Simulation summary

P4/nmm BiOCl(001) on P4/nmm SnO(001) was studied in r2SCAN+rVV10, where its work of separation equals 0.380 J/m², its shortest distance across equals 3.70 Å and its interface dipole equals 0.335 eV.

Within r2SCAN+rVV10, NbSe₂(0001) [P6₃/mmc] deposited on Ta₂Ni(101) [I4/mcm] is found to have a work of separation of 2.67 J/m², a shortest distance across of 2.27 Å and a contact potential of 1.33 eV.

When Ni on TiO2 is measured, the work of adhesion is 1.76 J/m² (liquid metal, sessile drop). Within r2SCAN+rVV10, the Ni(001)–TiO₂(101) (rutile type) interface (remark: this method failed a lab check: a work of adhesion's change between two substrates) is found to have a work of separation of 1.81 J/m², a work of adhesion (at most twice the metal's surface energy) of 1.81 J/m² and a contact angle of 112 degrees.

Fm-3m SrO(100) on R-3m MgCN2(11-20), fit 3 was studied in r2SCAN+rVV10, where its work of separation equals 0.617 J/m², its shortest distance across equals 2.00 Å and its interface dipole equals -1.12 eV.

YN(100) [Fm3̄m] deposited on HoN(100) [Fm3̄m] was studied in r2SCAN+rVV10, where its work of separation equals 2.74 J/m², its shortest distance across equals 2.44 Å and its interface dipole equals -0.0950 eV.

Within r2SCAN+rVV10, Fm-3m ScS(100) on F-43m ZnS(110) (remark: this method failed a lab check: work of separation) is found to have a work of separation of 0.748 J/m².

InSe(0001) [P6̄m2] deposited on BiOI(001) [P4/nmm] was studied in r2SCAN+rVV10, where its work of separation equals 0.201 J/m², its shortest distance across equals 3.76 Å and its interface dipole equals 0.0156 eV.

HgIn(101̄4) [R3̄m] deposited on AlGaN₂(110) [Pmc2₁] [wurtzite (10-10)], lattice match 2 was studied in r2SCAN+rVV10 (remark: this method failed a lab check: work of separation), where its work of separation equals 1.26 J/m².